DFT results

NSnTi2(11-20) (R3m, rhombohedral), 9.2 Å slab | HSE12s | E_vac − E_F 3.61 eV
SnPb2Cd2S5 (Cm) | HSE | calculated energy gap 1.81 eV